{"formula": "CsHg2GaTe4", "sg": "I222", "case": "on the lattice of CsHg2InTe4", "xc": "TM", "calculated smallest direct gap [eV]": 1.178}
{"formula": "trigonal Ga3AlTeSe3", "sg": "P3m1", "xc": "HSE06+D3", "calculated smallest direct gap [eV]": 1.460, "hole mass (harmonic mean over directions) [m_e]": 0.455}
{"formula": "trigonal lead tin selenide PbSn2Se3", "sg": "P-3m1", "xc": "vdW-DF2", "remark": "without LO-TO splitting", "highest zone-center phonon [cm-1]": 145}
{"formula": "trigonal Hf4S6SeTe", "sg": "P3m1", "xc": "LAK", "density of states within about 0.4 eV of the Fermi level [states/eV per atom]": 0.192}
{"formula": "SnZn4O5", "sg": "Immm", "xc": "BEEF-vdW", "remark": "doubtful: it includes the strain energy of another functional's geometry", "formation energy [eV/atom]": -1.14}
{"formula": "GeBi2Te4", "sg": "R-3m", "xc": "DFT (LDA)", "hole mass (harmonic mean over directions) [m_e]": 0.053}
{"formula": "alpha-KrF2", "sg": "I4/mmm", "case": "at 1 GPa", "xc": "rVV10", "remark": "doubtful", "hole mass (harmonic mean over directions) [m_e]": 2.649}
{"formula": "tetragonal Hf2CrZn intermetallic", "sg": "P4/mmm", "xc": "MACE-MPA-0 (machine-learned potential)", "remark": "without LO-TO splitting", "highest zone-center phonon [cm-1]": 192}
{"formula": "Mn2Se3", "sg": "P21/m", "xc": "DFT-r2SCAN", "mean distance from the Mn site to its 6 nearest neighbours [Å]": 2.598}
{"formula": "monoclinic CdGeI4", "sg": "C2/m", "case": "at 4 GPa", "xc": "r²SCAN+rVV10", "lattice constant a [Å]": 14.76, "lattice constant b [Å]": 4.097, "lattice constant c [Å]": 7.028, "density [g/cm³]": 6.130, "mean distance to the nearest neighbour [Å]": 2.931, "shortest distance from I to its first shell of neighbours [Å]": 2.928}
{"formula": "orthorhombic Hf2ZrGeO8", "sg": "Cmmm", "xc": "DFT-r2SCAN", "calculated band gap [eV]": 3.04}
{"formula": "InGaAl4As4P2", "sg": "Cm", "xc": "DFT-r2SCAN", "density [g/cm³]": 3.960, "mean distance to the nearest neighbour [Å]": 2.424, "lattice constant a [Å]": 20.86, "lattice constant b [Å]": 4.008, "lattice constant c [Å]": 6.959, "β of the conventional cell [°]": 109.5}
{"formula": "orthorhombic hafnium titanium boride HfTi2B4", "sg": "Immm", "xc": "MACE-MPA-0 (machine-learned potential)", "shear modulus (Hill average) [GPa]": 187.6, "Young's modulus (Hill average) [GPa]": 441.4, "Poisson's ratio (Hill average)": 0.176, "longitudinal speed of sound in a polycrystal [km/s]": 8.059, "transverse speed of sound in a polycrystal [km/s]": 5.052, "elastic Debye temperature [K]": 762.6}
{"formula": "triclinic lanthanum silver gold oxide La2AgAuO4", "sg": "P-1", "case": "+2% axial strain along [010] at fixed cross-section", "xc": "DFT-HSE06", "calculated band gap [eV]": 3.05}
{"formula": "10H-ZnS", "sg": "P63mc", "xc": "mBJ", "calculated smallest direct gap [eV]": 3.758, "measured": "ZnS (zincblende, F-43m): band gap = 3.68 eV (300 K)"}
{"formula": "monoclinic Ti4Si3Ge", "sg": "P2/m", "case": "+4.5% uniaxial deformation along [100]", "xc": "PET-OMAD-S (machine-learned potential)", "volume [Å³/atom]": 14.8}
{"formula": "monoclinic In2AlPAs2", "sg": "Pm", "case": "+2% axial strain along [001] at fixed cross-section", "xc": "DFT-r2SCAN", "calculated band gap [eV]": 0.72}
{"formula": "orthorhombic Zr2Ti4GeAs2", "sg": "Amm2", "case": "at 1.5 GPa", "xc": "LAK", "calculated band gap [eV]": 0.00}
{"formula": "rhombohedral Si2C3", "sg": "R3m", "xc": "DFT-r2SCAN", "density of states within about 0.2 eV of the Fermi level [states/eV per atom]": 0.121}
{"formula": "C10H6Cl2N2S2", "sg": "P-1", "case": "at 4 GPa", "xc": "HSE06+D3", "calculated band gap [eV]": 3.05}
{"formula": "rhombohedral sodium silver thallium fluoride Na2AgTlF6", "sg": "R3", "case": "at 2.5 GPa", "xc": "DFT-r2SCAN", "volume [Å³/atom]": 14.0}
{"formula": "tetragonal Y2AsP", "sg": "P4/mmm", "xc": "DFT-r2SCAN", "density of states within about 0.2 eV of the Fermi level [states/eV per atom]": 0.064}
{"formula": "orthorhombic tungsten telluride WTe3", "sg": "Cmcm", "case": "under +5.4% shear between [001] and [100]", "xc": "DFT-HSE06", "density of states within about 0.2 eV of the Fermi level [states/eV per atom]": 0.251}
{"formula": "cubic erbium nickel antimonide ErNiSb", "sg": "F-43m", "case": "in the ErNiBi lattice", "xc": "HSEsol", "remark": "doubtful", "calculated band gap [eV]": 0.24}